Σ7 (321) symmetric tilt boundary about [$\bar{1}$11] in CsCl-type NiAl with cobalt in place of nickel, GB solute coverage = 1.09 atoms nm⁻² by PBEsol + Landauer transport (remark: the same calculation in r2SCAN missed its lab check on pure metals' clean boundaries; what a magnetic solute adds depends strongly on the functional; the functionals differ on the solute's moment; may not be converged; its magnetic state is unsure) → specific resistance of one spin channel alone (spin up) 1.55 fΩ m², specific resistance of one spin channel alone (spin down) 1.55 fΩ m²
Co-doped Σ3 (111)[1$\bar{1}$0] coherent twin grain boundary of fcc Rh, sitting substitutionally on Rh positions, solute excess counted as 5.33 solute atoms per nm² by LDA + Landauer transport (remark: the same calculation in r2SCAN missed its lab check on pure metals' clean boundaries; what a magnetic solute adds depends strongly on the functional; may not be converged) → specific resistance of one spin channel alone (spin up) 0.544 fΩ m², specific resistance of one spin channel alone (spin down) 0.309 fΩ m²
Mn at the Sc site of the Σ3 (112) symmetric tilt grain boundary about [1$\bar{1}$0] in L1₂ Al$_3$Sc, GB solute coverage = 1.22 atoms nm⁻² by LDA + Landauer transport (remark: the same calculation in r2SCAN missed its lab check on pure metals' clean boundaries; what a magnetic solute adds depends strongly on the functional; may not be converged) → specific resistance of one spin channel alone (spin up) 3.84 fΩ m², specific resistance of one spin channel alone (spin down) 3.77 fΩ m²